First-principles data

[r2SCAN, with independent particles] W5Cu2Al13 in I4/m, no. 87: Im(ñ) of the film at 365 nm = 2.90, n (film, λ = 365 nm) = 4.17
[perturbation theory (r2SCAN)] MgCd2ZnSb4 in Pc, temperature: 600, bands: hse06, carriers: electrons, doping: 19: optical dielectric constant (AMSET input) = 18.6
[r²SCAN] Ca3ErO4 in Pm-3m, no. 221: reflectance contrast between polarisations at 633 nm = 0 points, mean interband contribution to Im ε between 800 and 2500 nm = 1.1, volume-normalized absorption cross-section of a small spherical particle in water, averaged over λ = 700–1350 nm = 45.8 μm² per μm³, volume-normalized absorption cross-section of a small spherical particle in water, averaged over λ = 400–700 nm = 18.0 μm² per μm³
[r²SCAN] Zr6NbN8 in Cm, no. 8: spread of SC gap Δ(k) over the FS, r2SCAN = 34 %, clean-limit coherence length (r2SCAN) = 108 nm, r2SCAN London penetration depth λL in the clean limit = 66 nm, λep⟨(ħω)²⟩ with the r²SCAN functional = 973 meV², α²F-weighted log-average phonon energy from r2SCAN = 31.5 meV
[Boltzmann transport at a constant relaxation time (r2SCAN's bands fitted to HSE06's, with spin-orbit coupling)] K2TlSb in Fm-3m, temperature: 300, bands: hse06, doping: 19: thermoelectric power from the band structure alone for 10¹⁹ holes/cm³ at room temperature = 477 uV/K, m*_cond (10¹⁹ holes/cm³, 300 K) = 0.38 mₑ, Nv*K* for 10¹⁹ holes/cm³ at room temperature = 36.0, (S²σ)_max for hole doping (CRTA, τ = 10 fs, T = 300 K) = 90.7 μW/(cm K²), best-axis power factor S²σ at optimal hole doping at room temperature for a relaxation time of 10 fs = 90.7 μW/(cm K²), p-type power factor anisotropy at room temperature (best-axis peak over worst-axis value at the same doping) = 1.0
[r2SCAN+U] Be15FeO16 in Cm, no. 8: bulk modulus B = 214 GPa
[an optimally tuned hybrid with spin-orbit coupling] Cu2O in Pn-3m, no. 224: computed band gap = 2.10 eV [experiment: band gap = 2.02 eV]
[r2SCAN+rVV10] Li3MgBiSe in R3m, no. 160, (0001)-oriented surface (remark: may be polar): surface energy σ = 0.41 J/m2
[r²SCAN] Zr7B2N6 in P-3m1, no. 164, (10-15)-oriented surface: surface energy σ = 1.71 J/m2
[r2SCAN+rVV10] GaAlAs2 in P3m1: modulus of elasticity in shear = 45 GPa, modulus of elasticity in tension = 113 GPa
[Meep, on r2SCAN with the gap of HSE06] BeGeAs2 in I-42d: wire-grid PER at 365 nm = 23.6 dB, TM transmittance of the wire-grid polarizer at 365 nm = 66 %
[the Boltzmann equation for a metal (r2SCAN, scaled by Ziman's formula, with PBEsol's spin-orbit correction)] CaRhIr in Imma, no. 74, spin-orbit: if heavy: r2SCAN Ziman electron-phonon resistivity at 77 K, SOC-corrected where applicable = 18.84 micro-ohm cm
[r²SCAN] Y2SeS2 in P-3m1, no. 164: V/N = 24.6 A^3/atom
[r²SCAN] LiSi11B6 in Pmna, no. 53: modulus of elasticity in shear = 78 GPa, modulus of elasticity in tension = 189 GPa
[HSE] ordered Mg0.25Zn0.75Se in I-42m, no. 121: computed Eg^dir = 2.74 eV
[phonons alone in r2SCAN, at 300 K] Sc7ZrNb2N10 in R-3m, no. 166, spin-orbit: if heavy: phonon-limited electrical resistivity at room temperature (r2SCAN, including any spin-orbit correction) = 53.29 micro-ohm cm, electron mean free path λ (300 K) = 12.5 nm
[r²SCAN] Li2CuTaSe4 in P-42m, no. 111: heat of formation = -0.99 eV per atom
[r²SCAN] LiYMgMoN4 in Pc, no. 7: bulk modulus B = 89 GPa
[anisotropic Eliashberg theory in r2SCAN] CaY2Se3 in P-3m1, no. 164: anisotropic Migdal–Eliashberg critical temperature Tc (r²SCAN, SOC-corrected where applicable) = 1.2 K
[r²SCAN] Sm3Os in Pnma, no. 62 (remark: 4f moments left out): net spin moment = 0.00 Bohr magnetons per atom
[r2SCAN+D4] Pt2ThSe4 in I41/a, no. 88: net spin moment = 0.00 Bohr magnetons per atom
[r²SCAN] ScTi4N5 in I4/m: density = 5.19 g/cm3, E_hull (compound itself excluded from the hull) = 16 meV/atom, cohesive energy = 6.65 eV per atom, DOS(EF) = 0.40 per eV per atom
[r2SCAN+U] TlPbCo2GeO4(PO4) in P21: E_hull (compound itself excluded from the hull) = 46 meV/atom
[r²SCAN] Rh3Sn2Ge in P-62m, no. 189, (10-10)-oriented surface: electron work function = 4.32 eV